DFT results

Formula & Theory & Remark & Inverse interfacial capacitance density in the static limit [m²/F] & Additional equivalent oxide thickness (EOT) including ionic relaxation [Å] \\
\hline
YF$_3$(010)/RuO$_2$(100) & r²SCAN+rVV10 & an idealized interface; this method failed its lab check & 1.0 & 0.4 \\
R-3c Al2O3(0001) on Im-3m Ta(111) & r²SCAN+rVV10 & an idealized interface; this method failed its lab check & 0.3 & 0.1 \\
triclinic HfZrO$_4$(110)/Ir(111) & r²SCAN+rVV10 & an idealized interface; this method failed its lab check & 0.5 & 0.2 \\
Si$_2$N$_2$O(110)/Ru(0001) & r²SCAN+rVV10 & an idealized interface; this method failed its lab check & -1.3 & -0.5 \\
YOF(0001)/Ta(100) & r²SCAN+rVV10 & an idealized interface; this method failed its lab check & -0.7 & -0.2 \\
HfSiO$_4$(101)/IrO$_2$(100) & r²SCAN+rVV10 & an idealized interface; this method failed its lab check & 1.8 & 0.6 \\
CaF$_2$(111)/Ti(0001) & r²SCAN+rVV10 & an idealized interface; this method failed its lab check & -3.7 & -1.3 \\
trigonal La$_2$O$_3$(0001)/Ir(110) & r²SCAN+rVV10 & an idealized interface; this method failed its lab check & -0.2 & -0.1 \\